DFT results

We ran PBE on monoclinic gallium indium phosphide (GaInP2) [C2/m] and found that its ⟨dNN⟩ (P site, 8-fold coordination) is 2.898 Å.